With r²SCAN+rVV10 with HSE06 band edges, we obtain for P on Bi's site in rhombohedral Bi2Te3 (R-3m) (with the pure elements as reservoirs) (remark: not checked against measurements) a defect formation energy E^f for a mid-gap Fermi level of 1.34 eV and a most stable charge state with the Fermi level at midgap of 0.00 e. With HSE06, we obtain for the Cu$_{Si}$ defect in zircon-type HfSiO$_4$ (each chemical potential set to the energy per atom of the pure element) (remark: not checked against measurements) a defect formation energy E^f for a mid-gap Fermi level of 7.92 eV, a most stable charge state with the Fermi level at midgap of -2 e, an energy of formation for net charge +1 with the electron chemical potential at the VBM of 10.58 eV, an energy of formation for net charge 0 with the electron chemical potential at the VBM of 11.06 eV, an energy of formation for net charge -1 with the electron chemical potential at the VBM of 12.31 eV and an energy of formation for net charge -2 with the electron chemical potential at the VBM of 15.16 eV. With r²SCAN with HSE06 band edges, we obtain for Sc on In's site in InAl3P4 (P-43m) (an ordered alloy, with the pure elements as reservoirs) (remark: not checked against measurements) a defect formation energy E^f for a mid-gap Fermi level of -1.12 eV and a most stable charge state with the Fermi level at midgap of 0.00 e. Calculations on Ba on Al's site in GaAlSb2 (P-4m2) (an ordered alloy, with the pure elements as reservoirs) with r²SCAN+rVV10 with HSE06 band edges (remark: not converged with the cell's size; not checked against measurements) yield a defect formation energy E^f for a mid-gap Fermi level of 0.92 eV and a most stable charge state with the Fermi level at midgap of -1 e.